DFT results

| compound | symmetry | case | theory | remark | result |
|---|---|---|---|---|---|
| β-GeSe2 | P21/c | As on Ge's site, site 4e at 0.16 0.5 0.3 | r2SCAN+rVV10 with HSE06 band edges | - | zero phonon line (hole capture at charge -1) 1.45 eV; relaxation energy (hole capture at charge -1) 0.37 eV; mean phonon energy (hole capture at charge -1) 20 meV; lower bound on the Huang Rhys factor (hole capture at charge -1) 19.0; classical barrier to nonradiative capture (hole capture at charge -1) 0.78 eV; emission peak if radiative (hole capture at charge -1) 1.08 eV |
| CaB4S7 | Pmn2_1 | hydrogen at an interstitial site (H(i)) | DD-RSH-CAM | - | transition level above valence band (+1/-1) 2.06 eV; transition level below conduction band (+1/-1) 2.12 eV |
| BiLuO3 | Pnma | (010)-oriented surface, outermost layer half a layer of BiO, subsurface O | r2SCAN | - | theoretical gap at face 3.22 eV |
| alpha-quartz silica | P3_221 | arsenic–nitrogen defect pair (As(Si)–N(O)) | HSE06 | - | binding energy (positive if they attract) (Fermi level at the valence band's top) -0.72 eV; binding energy (positive if they attract) (Fermi level at mid-gap) 2.76 eV; binding energy (positive if they attract) (between neutral defects) 3.46 eV |
| PmPr2Cs3S6 | C2/m | praseodymium-on-cesium antisite (Pr(Cs)), 2a (0, 0, 0), allowed μi giving the lowest defect ΔHf | r2SCAN+rVV10 with HSE06 band edges | further charges may be stable | formation energy with Fermi level at valence band top (charge +2) -3.10 eV; formation energy with Fermi level at valence band top (charge +1) -0.65 eV |
| cuprite (cuprous oxide) | - | vacancy–hydrogen defect pair (v(Cu)–H(i)) | r2SCAN | - | binding energy (positive if they attract) (v_Cu(-1) + H_i(+1) → v_Cu–H_i(0)) 1.93 eV |
| antiperovskite AlGd3C | - | neutral missing aluminum atom (v(Al)), μ_Al at the Al-rich limit | r2SCAN | - | unrelaxed formation energy 2.80 eV; change of net moment 0.7 μB |
| cubic strontium titanate | - | strontium-site hafnium (Hf(Sr)) | HSE06 | further charges may be stable; The perfect crystal gains by a distortion that a defect or a carrier set off in another calculation, so it is probably unstable at 0 K, and these numbers are for the undistorted form | transition level above valence band (+2/+1) 3.34 eV; transition level below conduction band (+2/+1) 0.00 eV; transition level above valence band (+1/0) 3.34 eV; transition level below conduction band (+1/0) 0.00 eV |
| LaZnSbO | P4/nmm | (102) surface, ending in ZnO over Sb | r2SCAN | - | outer atoms move out from slab middle (Zn) -0.37 Å; outer atoms move out from slab middle (O) -0.23 Å |
| InNi2La | Pmma | (101)-oriented surface, outermost layer half a layer of Ni, subsurface In | r2SCAN | - | work function 4.2 eV |
| InSiSe3 | C2/m | (001)-oriented surface, outermost layer Se, subsurface Si, from the bulk band edges | HSE06 | - | electron affinity 4.3 eV |
| rock-salt SnP | Fm-3m | (110) surface, ending in half a plane of SnP over SnP | r2SCAN | - | tensile surface stress averaged over directions 0.8 N/m |
| Rb2Sb2Se3S | P1 | Rb vacancy, site 1a at 0.31 0.71 0.48, in the growth that favours it most | r2SCAN+rVV10 with HSE06 band edges | - | formation energy with Fermi level in mid gap 0.47 eV |
| WSc2O6 | P4_2/mnm | hydrogen at an interstitial site (H(i)) | r2SCAN with HSE06 band edges | further charges may be stable | zero phonon line (hole capture at charge 0) 3.22 eV; relaxation energy (hole capture at charge 0) 0.84 eV; mean phonon energy (hole capture at charge 0) 90 meV; lower bound on the Huang Rhys factor (hole capture at charge 0) 9.4; classical barrier to nonradiative capture (hole capture at charge 0) 1.67 eV; emission peak if radiative (hole capture at charge 0) 2.38 eV |
| Ag2CdGeTeSe3 | Cm | Al on Ge's site | r2SCAN+rVV10 with HSE06 band edges | - | transition level above valence band (0/-1) 0.01 eV; transition level below conduction band (0/-1) 0.69 eV |
| Al8Mn4Y | I4/mmm | (110)-oriented surface, outermost layer 2 Mn, subsurface 2 Al | r2SCAN | - | work function 4.3 eV |